Calculated properties

[r2SCAN] PdNiSi2 (Pmm2), C substituting for Si (next to 2 Ni, 4 Pd and 4 Si), 25% C: density of states within about 0.4 eV of the Fermi level = 0.307 states/eV per atom